SnSe2 (space group I-42d), (110) surface, 8.9 Å film by PBE => electron affinity χ 4.85 eV; vs experiment: SnSe2 (P-3m1): electron affinity = 5.18 eV (n-type)
MgHg4S5 (space group R3m), (11-20) surface, 4.2 Å film by PBE => electron affinity χ 4.25 eV
AsBInP(100) surface (space group Pmn2₁, orthorhombic), 7.4 Å film by HSE06@PBE => electron affinity χ 3.78 eV
MgSiO3, (001) film, about 7 Å thick by vdW-DF-C09 => electron affinity χ 3.54 eV